{"compound": "hawleyite (cadmium sulfide)", "system": "+1% biaxial strain in the (110) plane", "method": "PBEsol", "lowest ω_opt(Γ) (< 0 if imaginary) [cm-1]": 229.3}